Computed values

Cd2 K2 S1 Se1 Te1 [Cm], (001) biaxial strain, ε = -1.5%
functional: PBE0
calculated energy gap: 2.82 eV

Co3 Fe1 Sc2 [R-3m]
functional: DFT (PBEsol)
single-crystal elastic constant C44: 53.29 GPa
polycrystalline Poisson's ratio ν (Hill average): 0.272
longitudinal wave velocity of the polycrystalline aggregate: 5.343 km s⁻¹
v_t (polycrystal): 2.992 km s⁻¹
θ_D from the mean sound velocity: 420.4 K

Cs2NaCoC6N6 [Fm-3m]
functional: DFT (r2SCAN)
remark: doubtful
direction-averaged hole mass m_h (harmonic mean): 4.570 m_0

B1 Fe1 Pt2 [Pnma]
functional: PBEsol+DMFT
largest paramagnetic-state d-shell local moment at long times: 2.346 μ_B
instantaneous d-shell moment (maximum over sites): 2.627 μ_B

Al5 Cu6 W1 [Cmmm]
functional: DFT (PBEsol)
K_0: 142 GPa

Bi2 Hf1 Sb1 [Cmc21]
functional: DFT (PBEsol)
θ_D from the mean sound velocity: 203.6 K

Au4 Sb1 Sn3 [I4/mmm]
functional: DFT (r2SCAN)
average volume per atom: 23.1 Å³/atom

Ga2Te2ClBr [P1], P1 order
functional: r2SCAN+D4
conduction-band effective mass: 0.35 m_0

Re1 S7 Te1 W3 [P3m1]
functional: HSE06+D3(BJ)
remark: doubtful
near-Fermi-level density of states (DOS, window half-width ≈ 0.4 eV): 0.182 states/eV per atom
spin polarization near E_F: 44.26 %
largest local magnetic moment (spin contribution): 0.632 μ_B

Al2 Mo1 Ti3 [P-3m1], ε_[0001] = +1.5%, uniaxial
functional: DFT (LDA)
remark: doubtful: the average over energy may be far from the value at the Fermi level itself, and can even change the other way
near-Fermi-level density of states (DOS, window half-width ≈ 0.2 eV): 0.495 states/eV per atom

Al6 As3 Ga1 P4 [R3m], (0001) biaxial strain, ε = +0.8%
functional: PET-MAD-S 1.6 (machine-learned potential)
E(ε) − E(0): 1.382 meV atom⁻¹
mean in-plane normal stress in the tension-positive convention: 1.294 GPa

O2 Sr2 Te2 Zr1 [I4/mmm]
functional: DFT (LDA)
remark: without LO-TO splitting
highest phonon wavenumber at q = 0 (without LO–TO splitting): 398 cm-1

Mn3Ag2 [I4/mmm]
functional: hybrid DFT (HSE06)
enthalpy of formation: 0.13 eV/atom

C1 Ge5 Si4 [Imm2], (001) biaxial strain, ε = +1%
functional: SevenNet-l3i5 (machine-learned potential)
E(ε) − E(0): 1.271 meV atom⁻¹
mean in-plane normal stress in the tension-positive convention: 1.044 GPa

Ga1 In2 Pt1 Zr4 [I4mm]
functional: hybrid DFT (HSE06)
remark: doubtful: it includes the strain energy of another functional's geometry
energy relative to the I4/mmm ordering: -1.289 meV atom⁻¹

Ag1 Cs1 Se1 [Cmcm]
functional: DFT (r2SCAN)
conduction-band effective mass: 0.47 m_0

Hf1 Nb1 S4 [C2/m]
functional: DFT (LDA)
near-Fermi-level density of states (DOS, window half-width ≈ 0.2 eV): 0.418 states/eV per atom

La2Co4InGa3 [P-4m2], +0.5% uniaxial strain along [001]
functional: DFT (r2SCAN)
average volume per atom: 17.7 Å³/atom

Bi2 Pb1 S4 [R-3m], (0001) biaxial strain, ε = -2%
functional: r2SCAN+rVV10
out-of-plane strain normal to (0001): 2.118 %

α-Fe, (110) biaxial strain, ε = +1%
functional: LDA (VWN)
magnetic moment per atom: 2.08 Bohr magnetons per atom
lab value: unstrained Fe (Im-3m): saturation moment per atom 2.2 μB (bulk)

Ga2 In3 P1 Sb4 [Imm2]
functional: PET-MAD-S 1.6 (machine-learned potential)
remark: without LO-TO splitting
highest phonon wavenumber at q = 0 (without LO–TO splitting): 291 cm-1

CrCu2ZnN [P4/mmm], -1.5% biaxial strain in the (001) plane
functional: DFT (PBEsol)
near-Fermi-level density of states (DOS, window half-width ≈ 0.2 eV): 0.503 states/eV per atom
spin polarization near E_F: 30.28 %
largest local magnetic moment (spin contribution): 1.330 μ_B
magnetocrystalline anisotropy energy E_MCA (positive favors an easy axis): -0.024 meV atom⁻¹
K_MCA (> 0 for an easy axis): -0.350 MJ/m³
orbital moment m_orb of the most strongly magnetic element: -0.009 μ_B

Bi1 S2 Sb3 Se2 Te2 [Pm], ε_[100] = -1.2%, uniaxial
functional: TASK
calculated energy gap: 0.87 eV

LiCd2GaSe4 [I-4]
functional: PBEsol+SOC
calculated energy gap: 1.12 eV

Al1 As6 B1 Ga4 [P3m1], keeping the Ga4AlBP6 lattice
functional: r2SCAN0
calculated lowest direct band-gap energy E_dir: 1.907 eV

FePtF6 [P-31c], spins ferromagnetic
functional: mBEEF
remark: doubtful: it includes the strain energy of another functional's geometry
enthalpy of formation: -1.85 eV/atom

NaGaTe2 [P-4m2], -1% biaxial strain in the (001) plane
functional: vdW-DF-C09
E(ε) − E(0): 1.229 meV atom⁻¹
mean in-plane normal stress in the tension-positive convention: -0.544 GPa

Al2 Co3 [P4/mmm], +1.5% biaxial strain parallel to (001), zero out-of-plane strain
functional: DFT (LDA)
magnetic moment per atom: 0.38 Bohr magnetons per atom

Al1 Ti1 Zn1 [P63/mmc], ε_[1-100] = -2%, uniaxial
functional: MACE-MPA-0 (machine-learned potential)
average volume per atom: 15.1 Å³/atom

Ga3 In3 P1 Sb5 [Pmm2], -3.6% biaxial strain parallel to (001), zero out-of-plane strain
functional: N12-SX
near-Fermi-level density of states (DOS, window half-width ≈ 0.4 eV): 0.308 states/eV per atom

Ca1 Mn1 P2 W1 [I-4m2], +2% axial strain along [100] at fixed cross-section
functional: DFT (PBEsol)
magnetic moment per atom: 0.47 Bohr magnetons per atom

RbKNaSb [P-3m1]
functional: PET-MAD-S 1.6+D3(BJ) (machine-learned potential)
enthalpy of formation: -0.59 eV/atom